Compound  Symmetry  System  Functional  Remark  Result
PbCuF6  R-3, No. 148  (11-20) surface plane, 10.8 Å film  LDA  doubtful: a missing or small moment may come from starting with too little spin, or none  D(E) averaged from about 0.2 eV below to about 0.2 eV above E_F 0.586 states/eV per atom; maximum spin magnetic moment on a single atom 0.000 μ_B
NiCsBr3  P63/mmc, No. 194  neutral missing bromine atom, 30-atom cell  r2SCAN  -  mean radial shift ⟨Δr⟩ of the defect's first neighbours (negative if inward) 0.156 Å; largest atomic shift in the host crystal 0.182 Å